When a nanosheet of MoTe₂ (biaxial strain ε∥ = -1%) is calculated with DFT (LDA), the VBM depth below vacuum is 5.06 eV.
We ran DFT (LDA) on a nanosheet of MoWS₄ (biaxial strain ε∥ = +3%) and found that its VBM depth below vacuum is 5.93 eV.
We ran HSE03 on a nanosheet of GeSSe (remark: doubtful) and found that its VBM depth below vacuum is 6.29 eV.
When a nanosheet of GaTe (fixed GaSe cell) is calculated with DFT-PBEsol, the VBM depth below vacuum is 4.37 eV.
We ran optB86b-vdW on a nanosheet of InGaSSe (+2% uniaxial strain along the shortest lattice vector) (remark: doubtful) and found that its VBM depth below vacuum is 6.08 eV.
We ran DFT-PBEsol on a nanosheet of ZrNBr (biaxial strain ε∥ = +2%) and found that its VBM depth below vacuum is 6.35 eV.
When a nanosheet of BiCl₃ is calculated with DFT-PBEsol, the VBM depth below vacuum is 7.70 eV.
When a nanosheet of SnZrTiS₆ is calculated with DFT (LDA), the VBM depth below vacuum is 6.60 eV.
When a nanosheet of ScBiSb₂Se₆ is calculated with WC (remark: doubtful), the VBM depth below vacuum is 5.86 eV.
We ran DFT (r2SCAN) on a nanosheet of HfSTe (biaxial strain ε∥ = +2.25%) (remark: doubtful) and found that its VBM depth below vacuum is 5.97 eV.
When a nanosheet of P (+0.8% uniaxial strain along the shortest lattice vector) is calculated with DFT-PBEsol, the VBM depth below vacuum is 4.91 eV.
We ran DFT (r2SCAN) on a nanosheet of MoSe₂ and found that its VBM depth below vacuum is 5.57 eV.
When a sheet of BiSbTe3 (+6% biaxial strain in its plane) is calculated with PBE+D3 (remark: doubtful), the VBM depth below vacuum is 4.66 eV.
When a nanosheet of PbI₂ is calculated with DFT (LDA), the VBM depth below vacuum is 6.37 eV.
We ran DFT-PBE on a nanosheet of Sn₂PtS₄Se₂ (biaxial strain ε∥ = -0.8%) and found that its VBM depth below vacuum is 6.21 eV.
When a nanosheet of Hf₄Se₃S₅ is calculated with DFT-PBEsol, the VBM depth below vacuum is 5.84 eV.
We ran WC on a sheet of NiClI (remark: doubtful) and found that its VBM depth below vacuum is 4.82 eV.
We ran DFT (r2SCAN) on a nanosheet of GeSb₂Te₄ (remark: doubtful) and found that its VBM depth below vacuum is 4.68 eV.
We ran DFT (LDA) on a nanosheet of WCrO₆ (remark: doubtful) and found that its VBM depth below vacuum is 9.25 eV.
We ran MS2 on a nanosheet of W₂MoS₄Se₂ (remark: doubtful) and found that its VBM depth below vacuum is 5.96 eV.
We ran DFT-PBE on a nanosheet of Hf₂Sn₂TeS₃Se₄ (biaxial strain ε∥ = +1%) and found that its VBM depth below vacuum is 5.92 eV.
We ran r2SCAN+rVV10 on a sheet of Hf2ZrS2Se4 (+1.5% uniaxial strain in its plane, at right angles to a shortest lattice vector) (remark: doubtful) and found that its VBM depth below vacuum is 6.13 eV.
We ran RPBE on a nanosheet of Hf₂S₃Se and found that its VBM depth below vacuum is 6.06 eV.
We ran hybrid DFT (HSE06) on a sheet of Cd2AsBr (remark: doubtful) and found that its VBM depth below vacuum is 4.95 eV.
We ran DFT-PBEsol on a sheet of MgO and found that its VBM depth below vacuum is 5.28 eV.
When a nanosheet of WMoO₆ (biaxial strain ε∥ = +1.6%) is calculated with DFT (LDA) (remark: doubtful), the VBM depth below vacuum is 8.30 eV.
When a nanosheet of WTe₂ is calculated with DFT-PBEsol, the VBM depth below vacuum is 3.98 eV.
When a nanosheet of BiSb₃Se₃Te₃ (uniaxial strain εyy = +3%, y in-plane and ⊥ shortest lattice vector) is calculated with PBE+D3(BJ) (remark: doubtful), the VBM depth below vacuum is 5.64 eV.
We ran HSE06+D3(BJ) on a sheet of InGaSe2 (+1.6% uniaxial strain in its plane, at right angles to a shortest lattice vector, other dimensions held) (remark: doubtful: the step to a band edge, which was taken from another method's bands, may not hold here) and found that its VBM depth below vacuum is 6.30 eV.
When a sheet of Ga2SeS (+4% biaxial strain in its plane) is calculated with PBE+D3 (remark: doubtful), the VBM depth below vacuum is 5.63 eV.
We ran DFT-PBEsol on a nanosheet of HgZnCl₄ (fixed HgZnBr₄ cell) and found that its VBM depth below vacuum is 7.54 eV.
When a sheet of GaS (-3% biaxial strain in its plane) is calculated with DFT-PBEsol, the VBM depth below vacuum is 6.43 eV.